Computed values

Within rev-vdW-DF2, WV2MoSe8 [Cm] (-0.8% biaxial strain in the (100) plane) is found to have a calculated energy band gap of 0.00 eV.